Within harmonic transition-state theory on RPBE//rev-vdW-DF2, CH3OH* → CH3* + OH* on Rh(211) precovered with 5.6 Cl atoms/nm² (1.07 nm² surface supercell) is found to have a 200 °C forward rate constant, log10(k/s⁻¹) of -9.8, a 300 °C forward rate constant, log10(k/s⁻¹) of -5.9, a 400 °C forward rate constant, log10(k/s⁻¹) of -3.2, a 300 °C reverse rate constant per site at unit coverages, log10(k/s⁻¹) of -2.7 and a log10 of the reactive sticking coefficient at 300 °C, neglecting site blocking by the layer of -23.2.
SiH3CH3/Si-terminated TaSi2(10-12) with an I precoverage of 6.5 nm⁻² (1.53 nm² surface supercell) was studied in optB88-vdW//rev-vdW-DF2 (remark: the same calculation in rev-vdW-DF2 missed its lab check on clean surfaces; the surface itself rearranges; an adsorbed state may be short-lived), where its adsorption energy ΔE_ads (exothermic negative) equals -0.35 eV.
the elementary step SiH2I2* → SiHI2* + H* on RuSi(110) (CsCl structure, Ru/Si termination) precovered with 5.1 I nm⁻² (0.97 nm² surface supercell) was studied in optB88-vdW//rev-vdW-DF2 (remark: the same calculation in rev-vdW-DF2 missed its lab check on clean surfaces' barriers; the layer rearranges into a higher form than its reference, and a lower one may exist), where its reverse barrier referenced to the products adsorbed separately equals 0.63 eV.
Within HSE, interstitial H near the interface of pseudomorphic Ge on Si(001) (7.3 Å into the Ge from interface 1, bonded to 2 Ge at charge +1, bonded to 1 Ge at charge -1) (remark: one site in one model; one charge is only metastable; a charge may be bound only by the small cell; this method missed its lab check; includes rebonding) is found to have a configuration coordinate displacement ΔQ for the 0/-1 transition of 9.1 amu^½ Å.
Within PBEsol on r2SCAN geometries, Ga migration by the vacancy mechanism in Mo3Si (Pm-3n) (on Mo's site, paired with a vacancy of Mo) (remark: not checked against measurements; an upper bound; activation energies built on it missed their lab check) is found to have a migration barrier in all three dimensions of 2.44 eV and a highest saddle-point energy for solute jumps, relative to the most stable solute–vacancy pair of 1.04 eV.
An ordered monolayer of the silanetriol C11H24O3Si (O-H* + R-Si(OH)3 → O-Si(OH)2R* + H2O, R = undec-10-enyl) on 4H-polytype SiC(0001) with every topmost Si atom bearing one OH (3.49 molecules/nm², 2 per cell) was studied in optB88-vdW on rev-vdW-DF2 geometries (remark: not checked against measurements; on the hexagonally stacked one of this polytype's two terraces; the silanes aren't cross-linked), where its SAM formation energy per molecule vs the unfunctionalized surface and gas-phase precursor (negative if exothermic) equals -1.61 eV.
Within PBEsol on r2SCAN geometries, Re diffusing by the vacancy mechanism in hexagonal NbB2 (niobium diboride) (P6/mmm, no. 191) (replacing niobium, with a niobium-site vacancy as its partner) (remark: the same calculation in r2SCAN missed its lab check) is found to have an extrinsic diffusion activation energy (fixed vacancy concentration) of 5.21 eV.
An O atom (bonded to 3 In and 1 Zn at 2.01 to 2.35 Å) in amorphous In-Zn oxide (In:Zn = 2:1) (defect-free, quenched sample 5) was studied in LAK on r2SCAN geometries (remark: such values missed their lab check; a learned potential made the glass), where its ¹⁷O quadrupolar coupling constant C_Q equals 2.39 MHz.
F_O-B_Mg in periclase (magnesium monoxide) (charge +1, spin 1/2, about Cs symmetry, nucleus: B with 3 O at 1.51 to 1.53 Å and 3 Mg at 2.53 to 2.54 Å, part of the defect and with the most spin) was studied in DD-PBE0 on HSE06 geometries, where its ¹¹B Fermi contact term A_iso equals 607 MHz, its A_dip(¹¹B) (A∥ = A_iso + 2A_dip) equals 37.9 MHz, its boron-11 quadrupole coupling constant (QCC) equals -1.38 MHz and its spin density integrated over the atom's Voronoi cell equals 0.657 electrons.
the Si-Si + F complex at a regular bond near the Si4O5N2/Si(001) interface (0.1 Å into the a-Si4O5N2 from interface 2) was studied in r²SCAN (remark: one site in one model; shallow levels aren't counted; the defect moves or rebonds away from this site; includes a wider rearrangement of the stack; its depth differs with its charge), where its q(EF = E_VBM), Si equals 1 e and its stable charge q with the Fermi energy at the bottom of the Si conduction band equals -1 e.
Within HSE06 (partly with r2SCAN force constants) + T-matrix and Boltzmann transport, the W_In defect in wurtzite indium mononitride (defects of charge +3 at 1×10²⁰ cm⁻³, no scattering by free electrons or holes, mean over crystal directions) (remark: the same calculation in r2SCAN missed its lab check on dopants that give free carriers; the defect's scattering is probably a little low; from a small supercell, whose images affect the defect strongly) is found to have a phonon thermal conductivity at 300 K with defect-induced force-constant changes but no mass difference of 57.4 W/mK.
the gas-phase conversion of Ta(CH3)3ClF to Ta(CH3)3F2 via protonolysis by HF with release of HCl was studied in ωB97X-D3(BJ), where its change in entropy from reactants to products at 298 K and 1 bar equals -2.8 J/(mol K) and its ΔZPE of reaction equals -4.9 kJ/mol.
Within r2SCAN with semicore states, a Ga atom (bonded to 5 O at 1.83 to 2.29 Å) in amorphous multicomponent oxide with In, Ga and Zn cations in a mole ratio of 1:1:2 (pristine structure from quench run 8) (remark: such values missed their lab check; a learned potential made the glass) is found to have a ⁷¹Ga quadrupolar coupling constant C_Q of 17.6 MHz.
Within GGA-PBEsol, Co (P63/mmc) (under a constant hydrostatic pressure of 4 GPa, in tension along [0001], other stresses relaxed, stress and strain counted from the hydrostatic state) is found to have a total magnetization per 2-atom cell under 0% tensile strain of 3.12 Bohr magnetons, a total magnetization per 2-atom cell under 1% tensile strain of 3.14 Bohr magnetons, a total magnetization per 2-atom cell under 2.5% tensile strain of 3.16 Bohr magnetons, a total magnetization per 2-atom cell under 5% tensile strain of 3.2 Bohr magnetons, a total magnetization per 2-atom cell under 7.5% tensile strain of 3.24 Bohr magnetons and a total magnetization per 2-atom cell under 10% tensile strain of 3.28 Bohr magnetons.
The removal of one surface atom as GeF(g) on Ge(100)-(2×1), with one OH and one H on each dimer, and every OH on the same side of the row, after replacing 0.8 OH per nm² by F (1.28 nm² cell) was studied in rev-vdW-DF2//r2SCAN+rVV10 (remark: not checked against measurements; an upper bound), where its lowest removal energy found among the sites, with any ligands supplied by the surface equals 4.20 eV.
m-phase HfO2 (P21/c) containing calcium at 6.25% and tantalum at 12.5% of all cations (stress-free, Hf26Ta4Ca2O64 SQS supercell, one configuration) was studied in DFT-LDA (remark: not checked against measurements), where its calculated bandgap (counting any defect levels) equals 3.55 eV.
Within r²SCAN, an O atom (bonded to 3 Ga and 1 Zn; to 3 Ga without the defect; 3.04 Å from the defect) at interstitial H (charge -1; as H on metal; nearest metals Ga at 1.5 Å, Ga at 2.6 Å, Ga at 2.6 Å, In at 2.9 Å and Zn at 3.2 Å) in amorphous multicomponent oxide with In, Ga and Zn cations in a mole ratio of 1:4:1 (remark: such values missed their lab check; a learned potential made the glass; usually not the lowest form at this charge; includes a lasting rearrangement of the glass) is found to have a ¹⁷O quadrupolar coupling constant C_Q of 4.47 MHz and an EFG asymmetry parameter η of 0.33.
Within r2SCAN+rVV10, the band of the umbrella of CH3 bonded to Si (3 modes per cell) at the reacting site after the step SiMe3(NMe2) → SiMe3* + NMe2* on bare hexagonal La2O3(0001) (1.2 nm² supercell) (remark: such values missed their lab check in r2SCAN+rVV10; the product may have lower forms) is found to have an intensity-weighted average harmonic wavenumber of 1270 cm-1 and a harmonic frequency ω of the deuterated analog (D for H) of 1006 cm-1.
Within r²SCAN, an extra Ge atom in silicon-rich hydrogenated amorphous silicon nitride (SiN:H) with 13% H (charge +4, mean over cells' lowest sites) (remark: the glass is a bond-switching model) is found to have a net spin moment of 0.0 Bohr magnetons.
Within ωB97X-D3(BJ), gaseous Zr(NH2)3F is found to have a dipole moment of 2.07 D.
Within RPBE on r2SCAN geometries, B at an Mo site in a-MoN (avg. over sites) (remark: not checked against measurements; a learned potential made the glass; other atoms move most in some hops; some hops don't start from their lowest state; the glass settled further at some sites; sites were chosen for an easy hop of the host's atom) is found to have a migration barrier into a neighboring Mo vacancy of 0.64 eV.
H2* + I* → HI* + H* on the Mo/Si-terminated (110) surface of tetragonal MoSi2 was studied in harmonic transition-state theory on RPBE//rev-vdW-DF2, where its base-10 logarithm of the per-site forward rate constant in s⁻¹ at 200 °C and unit coverages equals -1.4, its base-10 logarithm of the per-site forward rate constant in s⁻¹ at 300 °C and unit coverages equals 1.0, its base-10 logarithm of the per-site forward rate constant in s⁻¹ at 400 °C and unit coverages equals 2.7 and its 300 °C reverse rate constant per site at unit coverages, log10(k/s⁻¹) equals 11.8.
The band of the Hf-N stretch of N bonded to two C and Hf (mixed with the rock of CH3 bonded to N; 2 modes per cell) at the reacting site after the step N-H* + Hf(NMe2)4 → N-Hf(NMe2)3* + HNMe2 on AlN(10-10) with all Al on-top sites singly occupied by NH2 and all N on-top sites by H (0.9 nm² supercell) was studied in GGA-PBEsol (remark: the product may have lower forms), where its intensity-weighted average harmonic wavenumber equals 513 cm-1.
Within PBEsol + non-self-consistent spin-orbit coupling on rescaled r2SCAN geometries, a self-supporting film (orientation (0001), thickness 0.71 nm) of hexagonal WC (tungsten monocarbide) (P-6m2, no. 187) (conduction along [1-100] at 300 K, ordered array of 6.8 fluorine adatoms per nm² on the upper face of 5 atomic layers ending in tungsten on both sides) (remark: not checked against measurements) is found to have a ballistic conductance normalised to width of 5.02 G₀/nm, a G_ballistic/A of 0.550 ×10¹⁵ S/m², a ratio of ballistic conductance per cross-sectional area to that of the bulk of 1.85, a σ/σ_bulk in the constant relaxation time approximation with τ = τ_bulk of 1.44 and a ballistic conductance normalised by that of the bare film for the same transport direction of 0.817.
a Ge_Ga substituent at a Ga dangling-bond site with three N back-bonds near the SiO2/polar-Al0.25Ga0.75N interfaces (0.6 Å from interface 1 on the Al0.25Ga0.75N side, metal-face Al0.25Ga0.75N(0001) in contact with SiO2) was studied in HSE (remark: one site in one model; the defect moves or rebonds away from this site), where its total spin moment in charge state -2 equals 0.00 Bohr magnetons, its shortest bond distance from the Ge atom, to a neighbouring N, charge state -2 equals 1.936 angstrom and its IAO charge of the Ge atom, charge state -2 equals 0.64 e.
The recoil ejection of Ta from the surface of bare cubic TaN(100) (9.477 eV Ta recoil perpendicular to and away from the surface, site 0.35 Å below the outermost atom, 5 Ta–N surface bonds, cell area 0.77 nm², 0 K, one run) was studied in r2SCAN molecular dynamics, where its upward displacement of the Ta atom at 204.48 fs equals 3.52 angstrom and its upward displacement of the Ta atom at 269.04 fs equals 4.01 angstrom.
Within r2SCAN+rVV10, a single Cu adatom on bare GaAs(110) (remark: this method missed its lab check on barriers; the search for paths was incomplete; the adatom is metastable, as it's lower once it enters or rearranges the surface) is found to have a second-lowest directional hopping barrier for surface diffusion of 0.440 eV.
The band of the torsion of OH bonded to Si (one mode per cell) at the reacting site after the step O-SiMe3* + Sn(NMe2)4 → O-Sn(NMe2)3* + SiMe3(NMe2) (earlier: SiMe3(NMe2) binds at O-H and loses NMe2 as HNMe2) on α-cristobalite SiO2(101) surface with 4.9 single silanol groups per nm² (1.6 nm² supercell) was studied in GGA-PBEsol (remark: not checked against measurements; the product may have lower forms), where its infrared intensity per cell for polarization perpendicular to the surface equals 53 km/mol.
Within HSE, a Si dangling bond (backed by three Si) with added H near the interface of SiO2 on Si0.75Ge0.25(001) strained to Si (at a depth of 0.8 Å in the Si0.75Ge0.25 from interface 2) (remark: one site in one model; shallow levels aren't counted; a lower structure may be missing) is found to have a thermodynamically stable charge state for all Fermi levels in the Si0.75Ge0.25 gap of 0.00 e.
A self-supporting film (orientation (111), thickness 0.71 nm) of cubic Au (gold) (Fm-3m, no. 225) (slab of 3 atomic layers, ordered H adlayer (6.8 atoms/nm²) on the top surface) was studied in PBEsol on rescaled r2SCAN geometries (remark: not checked against measurements), where its adsorption energy per H atom relative to ½ H2 (negative = bound, no ZPE) equals -0.03 eV.
the gas-phase conversion of ReCl5 to Re(OOH)Cl4 via protonolysis by H2O2 with release of HCl was studied in ωB97X-D3(BJ), where its length of the new rhenium–oxygen bond in the first reaction product equals 1.82 angstrom, its Mayer bond order (MBO) of the newly formed Re–O bond in the first product equals 1.36, its q_Hirshfeld(Re) in product 1 equals 0.52 e, its length of the newly formed H–Cl bond in the second product equals 1.28 angstrom and its Mayer bond order of the second product's new hydrogen–chlorine bond equals 0.99.
Within RPBE-D3//r2SCAN+rVV10, SiH2Cl2 at the β-Si3N4(0001) surface, 6.0 Si–H bonds and 6.0 NH per nm² (0.67 intact molecules per nm²) (remark: not checked against measurements) is found to have an adsorbate binding energy Eb (more negative = stronger binding) of -0.42 eV.